compound; functional; remark; 0 K thermochemical limit for the reaction [eV]
H-atom loss on electron ionization of gaseous BH(PH3) (products: B(PH3)⁺ + H + 2 e⁻); r²SCAN-D4//ωB97X-D3(BJ); not checked against measurements; 11.32
electron-impact production of O⁺ from gaseous WO with neutral W and 2 free electrons in the final state; ωB97M-V//ωB97X-D3(BJ); "not checked against measurements; includes a large, rough spin-orbit shift; a ground state's spin is unsure"; 21.10
gas-phase ion-pair dissociation e⁻ + TaO2F → TaO2⁺ + F⁻ + e⁻; ωB97M-V//ωB97X-D3(BJ); not checked against measurements; 11.32
the gas-phase dissociative electron attachment e⁻ + IrCl2(OH) → IrCl(OH)⁻ + Cl; PBE0-D3(BJ)//ωB97X-D3(BJ); "not checked against measurements; a ground state's spin is unsure"; 0.39